crystal & system & functional & remark & kinetic energy of the departing fragment along the normal (at 281.8 fs) [eV] & kinetic energy of the departing fragment along the normal (at 314.8 fs) [eV] & kinetic energy of the departing fragment along the normal (at 347.8 fs) [eV] \\
\hline
aminated monoclinic HfO2(001), with 3.8 bridging NH2 and 3.8 bridging OH per nm², then modified (NH2 replaced by Cl: 0.9 per nm²) & recoil ejection of HfCl from the surface, single trajectory, 17.14 eV kick to the whole HfCl group along the outward normal (5 Hf-O surface bonds, Hf 2.54 Å below the topmost atom), 1.06 nm² cell at 0 K, fragment taken as the kicked atoms with the ligands they carried, less any lost on the way & r2SCAN molecular dynamics & may be off, as the trajectory didn't conserve energy well & 2.65 & 2.43 & 2.33 \\